Calculated properties

CrSbF8 (space group No. 20)
functional: r2SCAN+U
magnetization M: 0.00 μB/atom

tetragonal sodium tantalum oxide
functional: r2SCAN meta-GGA
elastic shear modulus: 121 GPa
elastic modulus: 288 GPa

Co6PdPt (space group No. 187)
functional: r2SCAN meta-GGA
formation energy: -0.06 eV per atom

ScFe2Co3 (space group No. 123)
functional: r2SCAN meta-GGA
maximum local moment m_max: 3.06 μ_B
μ_0M_s: 1.53 T
absolute spin polarisation at the Fermi level: 74 %
energy of the lowest non-ferromagnetic order relative to the ferromagnetic state: 22 meV per magnetic atom

Rb2VOF4 (space group No. 99)
functional: r2SCAN meta-GGA
formation energy: -3.09 eV per atom

CeTa4B4 (space group No. 59)
functional: DFT (PBE)
volume per atom: 13.1 Å³/atom

GaV5O10 (space group No. 2)
functional: r2SCAN+U
formation energy: -2.45 eV per atom

InVWO7 (space group No. 146)
functional: r2SCAN meta-GGA
formation energy: -2.25 eV per atom

YCuSe2 (space group Pnma)
functional: r2SCAN meta-GGA
crystal density: 5.49 g cm⁻³
formation energy ΔEcp relative to the most competing phases: 13 meV per atom
cohesive energy: 4.69 eV per atom
measured: YCuSe2 (trigonal, P-3): density = 5.57 g/cm³ (X-ray)

Na3RhF6 (space group No. 14)
functional: DFT (PBEsol)
volume per atom: 12.7 Å³/atom

K2HfS3 (space group No. 15)
functional: r2SCAN meta-GGA
magnetization M: 0.00 μB/atom

NaAgF4 (space group No. 12)
functional: r2SCAN meta-GGA
calculated electronic band gap: 1.94 eV

Li10O3I4 (space group C2/m)
functional: DFT (PBE)
crystal density: 3.37 g cm⁻³
formation energy ΔEcp relative to the most competing phases: 39 meV per atom
cohesive energy: 3.32 eV per atom

Cs2Se2 (space group No. 55), gap: HSE06, wavelength: 480, thickness: 500
functional: r2SCAN+rVV10 with independent particles and HSE06's gap, where absorption reaches 1 per μm
remark: by direct transitions alone, 0.40 eV above the indirect gap
E(α = 1 μm⁻¹): 2.66 eV

La2ZnTiO6 (space group P21/c)
functional: DFT (PBE)
formation energy: -2.96 eV per atom

FeAl2Cl8 (space group C2/m)
functional: r2SCAN+rVV10
formation energy: -1.64 eV per atom

AlBC (space group No. 11)
functional: DFT (PBE)
crystal density: 2.98 g cm⁻³
cohesive energy: 5.67 eV per atom
total DOS at the Fermi energy: 0.12 per eV per atom

thallium(I) fluoride-I
functional: optB86b-vdW
calculated electronic band gap: 2.30 eV

LuThMn2C2 (space group No. 93)
functional: DFT (PBE)
volume per atom: 16.5 Å³/atom

K2MoO3F (space group No. 107)
functional: constrained RPA (on PBEsol's bands without spin)
cRPA Hubbard U for the frontier d bands: 3.2 eV
cRPA Hund's coupling J for the frontier d bands: 0.26 eV
U/W (cRPA, frontier d bands): 0.87
energy cost of moving an electron between two ions divided by the hopping broadening of its orbitals: 1.01

LiAg3Mn2O6 (space group C2/m)
functional: DFT (PBE)
magnetization M: 0.00 μB/atom

LaCrO3 (space group R-3c)
functional: r2SCAN+U
energy of the FM state above the lowest magnetic order (collinear or noncollinear): 68 meV per magnetic atom

Sc2HfFe6 (space group No. 141)
functional: r2SCAN meta-GGA
volume per atom: 14.5 Å³/atom

GaCrSe3 (space group No. 160)
functional: r2SCAN+rVV10
crystal density: 5.29 g cm⁻³
formation energy ΔEcp relative to the most competing phases: 21 meV per atom
cohesive energy: 3.74 eV per atom